Calculated properties

In2O3 analogue of monolayer α-In2Se3, relaxed starting from the polar arrangement, bottom metal 4-fold, top metal 6-fold coordinated by PBEsol with spin-orbit coupling (remark: not checked against measurements; another form is lower than the polar one) -> VBM at K relative to the vacuum level above -7.974 eV, conduction band minimum at Γ relative to the top vacuum level -7.617 eV
CuInP2S6-type monolayer of CuLaP2S6, high-symmetry nonpolar form, at the FE lattice parameters by HSE06 on r²SCAN+rVV10 geometries (remark: not checked against measurements) -> energy difference ΔE vs. the polar structure 270.34 meV per 10-atom cell
thermal ALD of CoSi2 on Si-terminated CoSi2(111) from Co(iPr-amd)2, then SiH3Cl, doses: 10 Pa for 2 s then 100 Pa for 10 s, with 5 s purges, iPr-amd: N,N'-diisopropylacetamidinate by a mean-field microkinetic model on rev-vdW-DF2 (worse than guessing on published processes) (remark: this model missed its lab check; growth from the precursor alone may be false; the precursor already loosens a ligand as it lands; the model has no sink for the precursor's carbon, so any that stays limits growth; some by-products' volatility is assumed; saturation is unsure, as dense layers rebuild the surface; no growth of CoSi2, with solid C favoured; that may be false, as this functional puts deposition too far uphill) -> net number of Si atoms deposited per unit area per cycle at 100 °C 0.0060 atoms/nm², net number of Co atoms deposited per unit area per cycle at 200 °C 0.0075 atoms/nm², net number of Si atoms deposited per unit area per cycle at 200 °C 0.015 atoms/nm²
amorphous In-Ga oxide (In:Ga = 1:5), Ga atom (neighbours O at 1.84, 1.92 and 2.02 Å; H at 1.58 Å; nearest metal Ga at 2.89 Å; 1.58 Å from the defect) at an O vacancy holding one H (charge -1; as H on metal; the missing O was bonded to 3 Ga; nearest metals Ga at 2.0 Å, Ga at 2.2 Å, Ga at 2.2 Å, Ga at 3.4 Å and In at 3.5 Å) by LAK on r²SCAN geometries (remark: such values missed their lab check; a learned potential made the glass; it may ionize in a larger cell; metals trap two of the electrons, and in HSE06 such forms are almost never as stable as charge +1) -> NQCC C_Q for Ga-71 25.4 MHz, EFG tensor asymmetry 0.41